Simulation summary

1. CsCl-type RuSi(110) slab with Ru/Si termination and a NH3 adsorbate layer, cell cross-section 0.97 nm^2: optB88-vdW//rev-vdW-DF2 (remark: not checked against measurements) adsorption energy per adsorbate averaged over the adlayer, 8.2 per square nanometre, negative if bound -0.42 eV
2. CO overlayer on the Si-terminated (011) face of PtSi (b < a < c axis setting), cell cross-section 1.58 nm^2: r²SCAN+rVV10//rev-vdW-DF2 (remark: not checked against measurements) adsorption energy per adsorbate averaged over the adlayer, 0.6 per square nanometre, negative if bound -0.78 eV, adsorption energy per adsorbate averaged over the adlayer, 2.5 per square nanometre, negative if bound -0.79 eV, adsorption energy per adsorbate averaged over the adlayer, 5.1 per square nanometre, negative if bound -0.77 eV
3. N(CH3)3 adsorbed on Al-terminated γ-TiAl(110), cell cross-section 1.37 nm^2: RPBE//rev-vdW-DF2 (remark: not checked against measurements) adsorption energy per adsorbate averaged over the adlayer, 0.7 per square nanometre, negative if bound -0.32 eV, adsorption energy per adsorbate averaged over the adlayer, 1.5 per square nanometre, negative if bound -0.25 eV, adsorption energy per adsorbate averaged over the adlayer, 2.2 per square nanometre, negative if bound -0.07 eV, adsorption energy per adsorbate averaged over the adlayer, 2.9 per square nanometre, negative if bound 0.12 eV
4. CH3* adlayer on β-Mo2N(001) (Mo/N termination), cell cross-section 1.08 nm^2: optB88-vdW//rev-vdW-DF2 (remark: not checked against measurements) adsorption energy per adsorbate averaged over the adlayer, 0.9 per square nanometre, negative if bound -2.23 eV, adsorption energy per adsorbate averaged over the adlayer, 2.8 per square nanometre, negative if bound -2.28 eV, adsorption energy per adsorbate averaged over the adlayer, 4.6 per square nanometre, negative if bound -2.26 eV, adsorption energy per adsorbate averaged over the adlayer, 5.6 per square nanometre, negative if bound -2.27 eV, adsorption energy per adsorbate averaged over the adlayer, 7.4 per square nanometre, negative if bound -2.26 eV, adsorption energy per adsorbate averaged over the adlayer, 8.3 per square nanometre, negative if bound -2.20 eV
5. C6H6 adlayer on the W(110) surface, cell cross-section 1.14 nm^2: rev-vdW-DF2 (remark: not checked against measurements) adsorption energy per adsorbate averaged over the adlayer, 0.9 per square nanometre, negative if bound -2.53 eV, adsorption energy per adsorbate averaged over the adlayer, 1.8 per square nanometre, negative if bound -2.50 eV, adsorption energy per adsorbate averaged over the adlayer, 2.6 per square nanometre, negative if bound -2.08 eV, adsorption energy per adsorbate averaged over the adlayer, 3.5 per square nanometre, negative if bound -1.60 eV
6. Ru(10-11) carrying a 1,3-cyclohexadiene adlayer, 0.93 nm² cell, chd: 1,3-cyclohexadiene: rev-vdW-DF2 (remark: not checked against measurements; a forced packing, past saturation) adsorption energy per adsorbate averaged over the adlayer, 4.3 per square nanometre, negative if bound -1.11 eV
7. CH3 adlayer on the Si-terminated MoSi2(112) surface (tetragonal phase), cell cross-section 1.24 nm^2: rev-vdW-DF2 (remark: not checked against measurements) adsorption energy per adsorbate averaged over the adlayer, 0.8 per square nanometre, negative if bound -2.84 eV, adsorption energy per adsorbate averaged over the adlayer, 3.2 per square nanometre, negative if bound -2.75 eV, adsorption energy per adsorbate averaged over the adlayer, 4.8 per square nanometre, negative if bound -2.68 eV
8. an adlayer of CH3 on N/Ti-terminated TiN(100), 1.07 nm² cell: RPBE//rev-vdW-DF2 (remark: not checked against measurements; the surface itself rearranges; a forced packing, past saturation) adsorption energy per adsorbate averaged over the adlayer, 11.2 per square nanometre, negative if bound -0.48 eV, adsorption energy per adsorbate averaged over the adlayer, 12.1 per square nanometre, negative if bound 0.09 eV
9. C6H6-covered Al-terminated Al3Ti(110), cell cross-section 1.4 nm^2: r²SCAN+rVV10//rev-vdW-DF2 (remark: not checked against measurements) adsorption energy per adsorbate averaged over the adlayer, 0.7 per square nanometre, negative if bound -0.52 eV, adsorption energy per adsorbate averaged over the adlayer, 1.4 per square nanometre, negative if bound -0.51 eV, adsorption energy per adsorbate averaged over the adlayer, 2.1 per square nanometre, negative if bound -0.50 eV
10. an adlayer of NO on Si-terminated ZrSi2(021) (axes c < a < b), 0.92 nm² cell: RPBE//rev-vdW-DF2 (remark: not checked against measurements; the surface itself rearranges; at best metastable in rev-vdW-DF2; lies above a mixture of thinner and denser layers in rev-vdW-DF2) adsorption energy per adsorbate averaged over the adlayer, 4.4 per square nanometre, negative if bound -1.63 eV, adsorption energy per adsorbate averaged over the adlayer, 6.6 per square nanometre, negative if bound -1.51 eV
11. AlCl adlayer on the Rh(111) surface, cell cross-section 1.01 nm^2: RPBE//rev-vdW-DF2 (remark: not checked against measurements; lies above a mixture of thinner and denser layers in rev-vdW-DF2) adsorption energy per adsorbate averaged over the adlayer, 3.0 per square nanometre, negative if bound -2.91 eV, adsorption energy per adsorbate averaged over the adlayer, 4.0 per square nanometre, negative if bound -2.93 eV, adsorption energy per adsorbate averaged over the adlayer, 5.0 per square nanometre, negative if bound -2.90 eV, adsorption energy per adsorbate averaged over the adlayer, 7.0 per square nanometre, negative if bound -2.91 eV
12. adlayer of chd on Al-terminated RuAl(100), 1.07 nm² cell, chd: 1,3-cyclohexadiene: RPBE//rev-vdW-DF2 (remark: not checked against measurements; at best metastable in rev-vdW-DF2; a forced packing, past saturation) adsorption energy per adsorbate averaged over the adlayer, 4.7 per square nanometre, negative if bound 1.52 eV
13. an adlayer of CO on Mo(110), 1.12 nm² cell: r²SCAN+rVV10//rev-vdW-DF2 adsorption energy per adsorbate averaged over the adlayer, 12.5 per square nanometre, negative if bound -1.84 eV, adsorption energy per adsorbate averaged over the adlayer, 14.3 per square nanometre, negative if bound -1.80 eV
14. an adlayer of CO on Si-terminated NbSi2(10-12), 1.53 nm² cell: optB88-vdW//rev-vdW-DF2 (remark: not checked against measurements) adsorption energy per adsorbate averaged over the adlayer, 0.7 per square nanometre, negative if bound -1.37 eV, adsorption energy per adsorbate averaged over the adlayer, 2.0 per square nanometre, negative if bound -1.32 eV, adsorption energy per adsorbate averaged over the adlayer, 3.9 per square nanometre, negative if bound -1.29 eV, adsorption energy per adsorbate averaged over the adlayer, 5.9 per square nanometre, negative if bound -1.23 eV, adsorption energy per adsorbate averaged over the adlayer, 6.5 per square nanometre, negative if bound -1.15 eV, adsorption energy per adsorbate averaged over the adlayer, 7.8 per square nanometre, negative if bound -1.04 eV
15. an adlayer of CH3 on Al/Ni-terminated NiAl(110), 0.94 nm² cell: r²SCAN+rVV10//rev-vdW-DF2 (remark: not checked against measurements; lies above a mixture of thinner and denser layers in rev-vdW-DF2) adsorption energy per adsorbate averaged over the adlayer, 3.2 per square nanometre, negative if bound -1.66 eV, adsorption energy per adsorbate averaged over the adlayer, 5.3 per square nanometre, negative if bound -1.67 eV, adsorption energy per adsorbate averaged over the adlayer, 6.4 per square nanometre, negative if bound -1.67 eV
16. an adlayer of CO on Si-terminated CoSi2(111), 1.12 nm² cell: RPBE//rev-vdW-DF2 (remark: not checked against measurements) adsorption energy per adsorbate averaged over the adlayer, 12.6 per square nanometre, negative if bound -0.14 eV
17. N(CH3)3 adlayer on the Ni(111) surface, cell cross-section 0.85 nm^2: rev-vdW-DF2 (remark: not checked against measurements) adsorption energy per adsorbate averaged over the adlayer, 1.2 per square nanometre, negative if bound -1.11 eV, adsorption energy per adsorbate averaged over the adlayer, 2.4 per square nanometre, negative if bound -0.86 eV
18. CH3 adlayer on the Ir(211) surface, cell cross-section 1.09 nm^2: r²SCAN+rVV10//rev-vdW-DF2 adsorption energy per adsorbate averaged over the adlayer, 10.1 per square nanometre, negative if bound -2.02 eV, adsorption energy per adsorbate averaged over the adlayer, 11.0 per square nanometre, negative if bound -1.89 eV
19. an adlayer of CH3 on Al/Ir-terminated IrAl(110), 1.02 nm² cell: optB88-vdW//rev-vdW-DF2 (remark: not checked against measurements) adsorption energy per adsorbate averaged over the adlayer, 1.0 per square nanometre, negative if bound -1.99 eV, adsorption energy per adsorbate averaged over the adlayer, 3.9 per square nanometre, negative if bound -2.03 eV, adsorption energy per adsorbate averaged over the adlayer, 5.9 per square nanometre, negative if bound -2.03 eV, adsorption energy per adsorbate averaged over the adlayer, 6.8 per square nanometre, negative if bound -2.02 eV, adsorption energy per adsorbate averaged over the adlayer, 7.8 per square nanometre, negative if bound -2.00 eV, adsorption energy per adsorbate averaged over the adlayer, 8.8 per square nanometre, negative if bound -1.87 eV
20. adsorbed layer of NO on Si-terminated C54-TiSi2(111), cell cross-section 1.36 nm^2: rev-vdW-DF2 (remark: not checked against measurements; at best metastable in rev-vdW-DF2; lies above a mixture of thinner and denser layers in rev-vdW-DF2) adsorption energy per adsorbate averaged over the adlayer, 5.9 per square nanometre, negative if bound -2.33 eV
21. adlayer of iPr-dad on Ni-terminated δ-Ni2Si(100) (axes b < a < c), 1.57 nm² cell, iPr-dad: 1,4-diisopropyl-1,4-diazabutadiene: optB88-vdW//rev-vdW-DF2 (remark: not checked against measurements) adsorption energy per adsorbate averaged over the adlayer, 0.6 per square nanometre, negative if bound -2.63 eV, adsorption energy per adsorbate averaged over the adlayer, 1.3 per square nanometre, negative if bound -2.61 eV, adsorption energy per adsorbate averaged over the adlayer, 2.5 per square nanometre, negative if bound -1.56 eV
22. adlayer of iPr-dad on Al/Co-terminated CoAl(110), 1.6 nm² cell, iPr-dad: 1,4-diisopropyl-1,4-diazabutadiene: rev-vdW-DF2 (remark: not checked against measurements) adsorption energy per adsorbate averaged over the adlayer, 0.6 per square nanometre, negative if bound -3.12 eV, adsorption energy per adsorbate averaged over the adlayer, 1.3 per square nanometre, negative if bound -3.16 eV, adsorption energy per adsorbate averaged over the adlayer, 1.9 per square nanometre, negative if bound -2.75 eV
23. NO* on Ni/Si-terminated NiSi(111), cell cross-section 1.16 nm^2: r²SCAN+rVV10//rev-vdW-DF2 (remark: not checked against measurements; the surface itself rearranges; at best metastable in rev-vdW-DF2; may be too high, as it was run without spin) adsorption energy per adsorbate averaged over the adlayer, 10.4 per square nanometre, negative if bound -1.88 eV
24. CH3* on Si/Ti-terminated Ti5Si3(0001), cell cross-section 1.44 nm^2: RPBE//rev-vdW-DF2 (remark: not checked against measurements; the surface itself rearranges; its magnetic state may differ from rev-vdW-DF2's) adsorption energy per adsorbate averaged over the adlayer, 11.8 per square nanometre, negative if bound -0.80 eV
25. an adlayer of CH3 on Si-terminated IrSi(011) (axes b < a < c), 1.57 nm² cell: rev-vdW-DF2 (remark: not checked against measurements; a forced packing, past saturation) adsorption energy per adsorbate averaged over the adlayer, 11.4 per square nanometre, negative if bound -1.82 eV, adsorption energy per adsorbate averaged over the adlayer, 12.1 per square nanometre, negative if bound -1.68 eV
26. CH3-covered Si-terminated Mo5Si3(110), cell cross-section 1.01 nm^2: rev-vdW-DF2 (remark: not checked against measurements; the surface itself rearranges; at best metastable in rev-vdW-DF2; a forced packing, past saturation) adsorption energy per adsorbate averaged over the adlayer, 13.9 per square nanometre, negative if bound -1.17 eV
27. C2H4/RhSi(011) adlayer system with Si termination (MnP-type, b < a < c), cell cross-section 1.58 nm^2: rev-vdW-DF2 (remark: not checked against measurements; the surface itself rearranges; at best metastable in rev-vdW-DF2; a forced packing, past saturation) adsorption energy per adsorbate averaged over the adlayer, 6.9 per square nanometre, negative if bound -0.25 eV
28. AlCl* on Al/Rh-terminated RhAl(110), cell cross-section 1.01 nm^2: rev-vdW-DF2 (remark: not checked against measurements; the surface itself rearranges) adsorption energy per adsorbate averaged over the adlayer, 9.9 per square nanometre, negative if bound -2.54 eV, adsorption energy per adsorbate averaged over the adlayer, 10.9 per square nanometre, negative if bound -2.28 eV
29. an adlayer of CO on Al-terminated Al3Ta(110), 1.4 nm² cell: RPBE//rev-vdW-DF2 (remark: not checked against measurements) adsorption energy per adsorbate averaged over the adlayer, 12.9 per square nanometre, negative if bound -0.15 eV
30. an adlayer of N(CH3)3 on Al-terminated Ni2Al3(10-11), 1.21 nm² cell: RPBE//rev-vdW-DF2 (remark: not checked against measurements) adsorption energy per adsorbate averaged over the adlayer, 0.8 per square nanometre, negative if bound -0.29 eV, adsorption energy per adsorbate averaged over the adlayer, 1.7 per square nanometre, negative if bound -0.20 eV, adsorption energy per adsorbate averaged over the adlayer, 2.5 per square nanometre, negative if bound -0.06 eV
31. CH3(ads) on θ-phase CuAl2(001), Al termination, cell cross-section 1.46 nm^2: optB88-vdW//rev-vdW-DF2 (remark: not checked against measurements; the surface itself rearranges) adsorption energy per adsorbate averaged over the adlayer, 4.1 per square nanometre, negative if bound -2.31 eV, adsorption energy per adsorbate averaged over the adlayer, 6.8 per square nanometre, negative if bound -2.28 eV, adsorption energy per adsorbate averaged over the adlayer, 8.9 per square nanometre, negative if bound -2.13 eV
32. PF3 adlayer on the Pt(111) surface, cell cross-section 1.29 nm^2: optB88-vdW//rev-vdW-DF2 adsorption energy per adsorbate averaged over the adlayer, 0.8 per square nanometre, negative if bound -1.71 eV, adsorption energy per adsorbate averaged over the adlayer, 1.6 per square nanometre, negative if bound -1.72 eV, adsorption energy per adsorbate averaged over the adlayer, 2.3 per square nanometre, negative if bound -1.72 eV, adsorption energy per adsorbate averaged over the adlayer, 3.1 per square nanometre, negative if bound -1.71 eV, adsorption energy per adsorbate averaged over the adlayer, 3.9 per square nanometre, negative if bound -1.70 eV, adsorption energy per adsorbate averaged over the adlayer, 4.7 per square nanometre, negative if bound -1.65 eV